When the band of the antisymmetric Si-O stretch of O bonded to two Si (one mode per cell) at the reacting site after the step O-H* + SiH3(NiPr2) → O-SiH3* + HNiPr2 on Q³ α-cristobalite SiO2(101) surface (4.9 SiOH nm⁻²) (1.6 nm² cell) is calculated with r²SCAN+rVV10 (remark: the product may have lower forms), the mean length of the bonds involved in the stretch is 1.619 Å and the Cartesian interatomic force constant along the bond is 27.1 eV/Å².